Calculated properties

* splitting of Si(OH)F2-OSi(OH)3 (model cluster for SiO2) at its Si–O bond by the HF2⁻ anion together with the NH4⁺ cation in aqueous medium, 3 further explicit waters, etchant at 1 mol/L, its parts already together, associative path: r²SCAN-D4/SMD//B3LYP-D4 (remark: this method missed its lab check) ΔG of the reactant complex vs. separated reactants (25 °C) -4.7 kJ mol⁻¹, activation free energy from the separated reactants to the first transition state (Si–F bond formation) at 25 °C 10.7 kJ mol⁻¹, ΔG of the first intermediate (adduct) vs. separated reactants at 25 °C -13.6 kJ mol⁻¹, ΔG(separated reactants → TS2) for Si–F bond formation with transfer of H at 25 °C 19.2 kJ mol⁻¹, relative free energy at 25 °C of the adduct formed as the second intermediate, with the sum of the isolated reactants set to zero 3.3 kJ mol⁻¹, Int3 adduct free energy vs. free reactants (25 °C) -6.1 kJ mol⁻¹
* reaction of F⁻ with the GeH2(GeH3)–H cluster model of Ge that breaks the Ge–H bond in water, 3 further explicit waters, etchant at 1 mol/L, direct path with no adduct: r²SCAN-D4/SMD//B3LYP-D4 (remark: this method missed its lab check) ΔG of the reactant complex vs. separated reactants (25 °C) 32.3 kJ mol⁻¹, Gibbs free energy of activation for Ge–F bond formation, Ge–H bond cleavage and H transfer at 25 °C relative to the separated reactants 157.3 kJ mol⁻¹, product-complex free energy at 25 °C, referenced to the free reactants 51.8 kJ mol⁻¹
* the aqueous cleavage of the Si-Si bond of SiF-Si under the dimer of a nine-atom cage cut from Si(100) and capped with H (a cluster model of silicon) by HF2⁻, 3 further explicit waters, etchant at 1 mol/L, associative path: ωB97M-V/SMD//B3LYP-D4 (remark: this method missed its lab check) ΔG of the reactant complex vs. separated reactants (25 °C) 27.3 kJ mol⁻¹, activation free energy from the separated reactants to the first transition state (Si–F bond formation) at 25 °C 44.1 kJ mol⁻¹, ΔG of the first intermediate (adduct) vs. separated reactants at 25 °C 27.9 kJ mol⁻¹, G(INT2) − G(separated reactants) at 25 °C (bond broken, new group on the center) 59.8 kJ mol⁻¹, free-energy change for forming the third intermediate (cleaved bond, new group at the reaction centre) from the separated reactants at 25 °C 44.5 kJ mol⁻¹, product-complex free energy at 25 °C, referenced to the free reactants -105.7 kJ mol⁻¹
* aqueous Ga(OH)2(H2O)-AsH2 + OH⁻ reaction (Ga–As cleavage, GaAs cluster model), 6 further explicit waters, etchant at 1 mol/L, hydrolysis: PBE0-D3(BJ)/SMD//B3LYP-D4 (remark: this method missed its lab check; includes the metal's uptake of water; the metal may hold too few waters) ΔG of the reactant complex vs. separated reactants (25 °C) -57.9 kJ mol⁻¹, Gibbs energy of the intermediate relative to the separated reactants (with the bond broken and no new group other than water on the metal, 25 °C) 17.0 kJ/mol, ΔG(separated reactants → TS2) at 25 °C (H transfer) 16.2 kJ mol⁻¹, product-complex free energy at 25 °C, referenced to the free reactants -40.8 kJ mol⁻¹